compound  case  theory  remark  ¹⁷O quadrupole coupling C_Q (eQV_zz/h) [MHz]
amorphous In-Ga-Zn-O (In:Ga:Zn = 2:2:1)  O atom (bonded to 1 In, 1 Ga and 1 Zn; 3.82 Å from the defect) at interstitial H (charge -1; as H on metal; nearest metals Ga at 1.6 Å, In at 2.5 Å, Zn at 3.3 Å, Zn at 3.3 Å and In at 3.3 Å)  HSE06 on r2SCAN geometries  such values missed their lab check; a learned potential made the glass; usually not the lowest form at this charge  4.66